First-principles data

At the r²SCAN level, Rb2HfF4Br2 (space group C2/m) shows a mass per unit volume of 4.408 g/cm3, an avg. NN distance rNN of 2.327 Å, a lattice parameter along the a axis of 13.23 Å, a lattice parameter b of 6.337 Å, a c lattice constant of 5.265 Å and a conventional unit cell angle β of 93.04 deg.